First-principles data

Formula; Space group; Functional; Remark; Result; experimental value
SrMg2Bi2; P-3m1; HSE06; -; theoretical direct band gap 1.13 eV; -
CsLiZrTe3; Cmcm; HSE06; -; theoretical direct band gap 0.87 eV; -
ordered InI0.5Br0.5; Fm-3m; HSE06; -; theoretical direct band gap 1.36 eV; -
CsBa2LuS4; Cmmm; HSE06; -; theoretical direct band gap 2.91 eV; -
LiSrH2I; P4mm; r²SCAN; -; theoretical direct band gap 4.06 eV; -
Na2TlAgF6; R3; HSE06; -; "theoretical direct band gap 3.55 eV; ρ_calc 5.11 g cm⁻³; signed distance to the hull of all other phases (positive above) -1 meV per atom"; -
Cs3AgAuI5; Pnma; HSE06; -; "theoretical direct band gap 3.58 eV; theoretical band gap including spin-orbit coupling 3.44 eV"; -
Dy3AgGeS7; P63; HSE06; 4f levels left out; theoretical direct band gap 2.92 eV; -
BaYInTe3; C2/m; PBE; -; theoretical direct band gap 0.88 eV; -
SnBrCl; Pnma; HSE06; -; theoretical direct band gap 3.42 eV; -
HgBr; I4/mmm; HSE06; -; theoretical direct band gap 3.48 eV; -
AuAlS2; R-3m; HSE06; -; theoretical direct band gap 3.02 eV; -
NaScTe2; R-3m; HSE06; -; theoretical direct band gap 2.15 eV; -
CeTiO4; I41/amd; HSE06; -; theoretical direct band gap 3.45 eV; -
NaAlS2; C2/c; HSE06; -; theoretical direct band gap 4.37 eV; -
lautite (CuAsS); Pnma; HSE06+D3; -; "theoretical direct band gap 0.85 eV; ρ_calc 5.05 g cm⁻³"; CuAsS (lautite, Pna21): density = 4.878 g/cm³ (from X-ray cell)